Calculated properties

With r2SCAN, we obtain for cubic SnYBa2O6 (space group Fm-3m, No. 225) a volume of 15.6 Å³ per atom.